MgP₂ (Cmce) | B3PW91 | theoretical energy band gap: 1.9 eV
Fe₃As₂O₈ (P-1), +2% biaxial strain in the (001) plane | HSE | theoretical energy band gap: 2.3 eV
Hf₂NbGe₂ (P4/mbm) | MS1 (remark: doubtful: it includes the strain energy of another functional's geometry) | formation enthalpy: -0.7 eV/atom
Ba3Ga2O6 (I4/mmm), at 20 GPa | SCAN | me*: 0.48 m_e
MnCo₂Pd₉ (P4/mmm) | r²SCAN | elastic constant C13: 145.1 GPa | elastic constant C33: 225.9 GPa | elastic constant C44: 85.77 GPa | maximum local spin moment: 4.235 Bohr magnetons | Voigt-Reuss-Hill Poisson ratio ν_VRH: 0.340 | longitudinal acoustic velocity (polycrystalline average): 4.847 km s⁻¹
ZnTe (P6₄22), -3% biaxial strain in the (10-10) plane | QSGW | theoretical energy band gap: 1.7 eV [lab value: unstrained ZnTe (zinc blende, F-43m): band gap = 2.25 eV]
HgAsSb (P3m1), +1% biaxial strain in the (0001) plane | r²SCAN | volume: 27 Å3/atom
MgGe₅O₆ (P4mm), at 3 GPa | rev-vdW-DF2 | directional harmonic mean hole mass ⟨1/mh*⟩⁻¹: 1.256 m_e
cubic perovskite SrTaO3 (Pm-3m) | GGA-PBEsol | formation enthalpy: -3.0 eV/atom
In4S2Se3Te (Pm) | r²SCAN+D3(BJ) | shortest bond length from Se to its first coordination sphere: 2.557 Å | d_max from Se to its first coordination shell: 2.723 Å
Ta2Se3 (P21/m), +3% biaxial strain in the (001) plane, other dimensions held | OFR2 | electronic density of states near the Fermi level (within about 0.2 eV): 0.453 states/eV per atom
Ni₂Mo₂AgCu₃ (P4mm), on the lattice of Ti2Mo2AgCu3 | r²SCAN | electronic density of states near the Fermi level (within about 0.2 eV): 0.949 states/eV per atom
Ga₄Al₂N₃AsP₂ (R3), +2.4% biaxial strain in the (0001) plane | r²SCAN | electronic density of states near the Fermi level (within about 0.4 eV): 0.064 states/eV per atom | energy relative to the unstrained structure: 13.01 meV/atom | average in-plane stress (tensile positive): 5.420 GPa
Sr2PdAl (R3m) | MS2 | electronic density of states near the Fermi level (within about 0.2 eV): 0.822 states/eV per atom | average Fermi velocity: 4.120 10⁵ m/s
C₇H₈Cl₂O₄ (C2), at 8 GPa | rev-vdW-DF2 | me*: 4.10 m_e
Sr₅Se₂S₂Te (Immm) | PET-OMat-S (machine-learned potential) | formation enthalpy: -2.0 eV/atom
CsKTi2O12I2 (C2), +2.4% biaxial strain in the (001) plane, other dimensions held | GW (G₀W₀@PBE) | theoretical energy band gap: 4.2 eV
Ca₂Pt₂In (Immm) | HISS+SOC | electronic density of states near the Fermi level (within about 0.2 eV): 0.344 states/eV per atom
MgHg₅S₂Te₄ (P3m1), +2.4% biaxial strain in the (0001) plane | TM | energy relative to the unstrained structure: 7.414 meV/atom | average in-plane stress (tensile positive): 1.575 GPa
Tl₂NaSbO₄ (I-4) | GAM (remark: without LO-TO splitting) | maximum zone-center phonon frequency (no LO-TO splitting): 704 cm^-1
Pb₇Bi₂ (P-31m), -1.6% biaxial strain in the (0001) plane | HSE | volume: 31 Å3/atom
TmMn₂Ge₂ (I4/mmm), +3% biaxial strain in the (110) plane, other dimensions held | PBEsol+DMFT | maximum PM-phase persistent d-shell moment: 2.439 Bohr magnetons | largest equal-time local magnetic moment of any d shell: 2.931 Bohr magnetons
V₂MoSe₄Te₂ (P3m1) | HSE | magnetic moment per atom: 0.2 μ_B/atom
AgIn₄ (I4₁/a) | PET-OMat-S (machine-learned potential) | formation enthalpy: 0.0 eV/atom